Calculations on HfRbKCl6 [F-43m, no. 216] with hybrid DFT (HSE06) (remark: doubtful: it includes the strain energy of another functional's geometry) yield an energy of mixing from Rb2HfCl6 and K2HfCl6 in the Fm-3m structure of 0.739 meV/atom.